Calculated properties

According to DFT (PBEsol), In4NAs3 [P3m1] (6 GPa) has a volume of 22.8 Å³ per atom.
At the DFT (PBEsol) level, ordered Ga0.25In0.75As [P2/m] (6 GPa) shows a lowest optical phonon at the zone centre (negative if imaginary) of 18.89 cm⁻¹.
According to RPA@r²SCAN, CuGePS [R3m] has an energy of formation of -0.32 eV per atom.
At the AM05 level, InBSb2 [P-4m2] (+1% uniaxial deformation along [100]) shows a density of states within about 0.2 eV of the Fermi level of 0.126 states/eV per atom.